## Th2Cu4GaSi3 in No. 115
r2SCAN results
theoretical Eg^SOC: 0.00 eV

## NaCu4Sb2 in R-3m
r2SCAN results
shortest Cu–Cu distance: 2.52 Å
Cu–Sb nearest-neighbor distance: 2.58 Å
Na–Sb nearest-neighbor distance: 3.27 Å

## CaY2Pt3 in No. 123
r2SCAN results
density of states at the Fermi energy including spin-orbit interaction: 0.46 per eV per atom
cohesion energy calculated with SO coupling: 5.42 eV atom⁻¹

## TaMnFe in Imma
r2SCAN results
average Bader charge of Ta: 0.81 e
average Bader charge of Mn: -0.27 e
average Bader charge of Fe: -0.55 e